At the DFT (r2SCAN) level, Pt$_6$MnCr [P4/mmm] shows an electrons per atom (filled shells, Cr 3d) of 4.9, a band centre from the Fermi level (filled shells, Cr 3d) of -2.09 eV, an electrons per atom (filled shells, Mn 3d) of 5.5, a band centre from the Fermi level (filled shells, Mn 3d) of -2.97 eV, an electrons per atom (filled shells, Pt 5d) of 9.0 and a band centre from the Fermi level (filled shells, Pt 5d) of -3.58 eV.